compound  space group  functional  lowest optical phonon at the zone centre (negative if imaginary) [cm⁻¹]
orthorhombic KCaBr3  #63  DFT-HSE06  37.00